- NiCo$_2$Pd [P4/mmm, tetragonal]: PET-OMat-S (machine-learned potential) (remark: without LO-TO splitting) highest-frequency Γ mode without LO–TO splitting 236 cm^-1